magnesium indium selenide (MgIn2Se4) [Fd-3m]
functional: AK13
average ε∞: 5.832
directionally averaged long-wavelength refractive index: 2.415
optical birefringence (extraordinary minus ordinary): 0.000